- NaLaRuH6 (F-43m): evGW0@r2SCAN calculated lowest direct bandgap 4.059 eV
- Al4Nb5TiW2 (I4mm), [110]–[001] shear strain: +3.6%: r2SCAN meta-GGA calculated VBM–CBM gap 0.00 eV
- VPt2Al (Fm-3m): r2SCAN meta-GGA (remark: without LO-TO splitting) maximum zone-center phonon frequency (no LO-TO splitting) 264 cm⁻¹
- ordered Zr2In0.5Ga0.5 (C2/m): DFT (PBEsol) Debye temperature from elastic wave velocities 320.1 K
- BaLaCoO4 (I4mm): AM05 net magnetic moment μ 0.35 Bohr magnetons per atom
- Ba2Ga3Si (P6/mmm), (11-20) in-plane biaxial strain of -1%: PET-OMat-S (machine-learned potential) (remark: without LO-TO splitting) maximum zone-center phonon frequency (no LO-TO splitting) 295 cm⁻¹
- BiLaLi2S2Se2 (P2/m): SOGGA (remark: doubtful: it includes the strain energy of another functional's geometry) ΔHf -1.20 eV/atom
- Hf2Sn (I4/mcm): HSE12+SOC calculated VBM–CBM gap 0.00 eV